Simulation summary

Crystal & Case & Functional & Remark & Transition level above valence band of amorphous InGaZn4O7 (+3/+2) [eV] & Transition level above valence band of amorphous InGaZn4O7 (+3/0) [eV] \\
\hline
N_O with added H near the a-HfO$_2$/a-InGaZn$_4$O$_7$ interface & 0.5 Å deep in a-InGaZn$_4$O$_7$, measured from interface 1 & DFT-HSE06 & one site in one model; the glass itself may hold the carrier; the passivant doesn't stay bonded at the defect; includes a wider rearrangement of the stack; its depth differs with its charge; this method missed its lab check & 1.62 & 1.66 \\